Computed values

- Zr4PdAg in No. 123: mBEEF density of electronic states g(E) within roughly 0.2 eV on either side of the Fermi level 0.533 states/eV per atom
- MgNi4P2 in No. 166, (10-11) slab, 9.7 Å film: GGA-PBEsol density of electronic states g(E) within roughly 0.2 eV on either side of the Fermi level 0.594 states/eV per atom
- MgRh2Si in Fm-3m: MVS density of electronic states g(E) within roughly 0.2 eV on either side of the Fermi level 0.351 states/eV per atom, average Fermi velocity 4.727 10⁵ m/s
- Y4IrAg3 in No. 123: HSE density of electronic states g(E) within roughly 0.2 eV on either side of the Fermi level 0.629 states/eV per atom
- BaYZn2Ge2 in No. 164, (11-20) slab, 4.2 Å film: rev-vdW-DF2 density of electronic states g(E) within roughly 0.2 eV on either side of the Fermi level 0.970 states/eV per atom
- La4AuAg2Ga in R-3m, (10-10) surface, 7.6 Å film: GGA-PBEsol density of electronic states g(E) within roughly 0.2 eV on either side of the Fermi level 1.073 states/eV per atom
- Rh5CuAl6 in No. 71, (001) slab, 12.8 Å film: rev-vdW-DF2 density of electronic states g(E) within roughly 0.2 eV on either side of the Fermi level 0.368 states/eV per atom
- Pd5Zn4Al in No. 123, (110) slab, 8.8 Å film: HSE12s (remark: doubtful) density of electronic states g(E) within roughly 0.2 eV on either side of the Fermi level 0.242 states/eV per atom
- Pt2Pd2Sn, (100) film, about 9 Å thick ({100} on the underlying tetragonal axes), with Cu for the outermost Pd: GGA-PBEsol density of electronic states g(E) within roughly 0.2 eV on either side of the Fermi level 0.510 states/eV per atom
- TiAl2 in No. 194, (10-10) slab, 13.2 Å film: HSE density of electronic states g(E) within roughly 0.2 eV on either side of the Fermi level 0.320 states/eV per atom
- BaSrZnAl in No. 160: DFT-LDA density of electronic states g(E) within roughly 0.2 eV on either side of the Fermi level 1.139 states/eV per atom, average Fermi velocity 2.278 10⁵ m/s
- AgAl, film with its surfaces parallel to the (100) planes, about 9 Å thick ({110} on the underlying cubic axes), with Sn for the outermost Al: DFT-LDA (remark: doubtful) density of electronic states g(E) within roughly 0.2 eV on either side of the Fermi level 0.324 states/eV per atom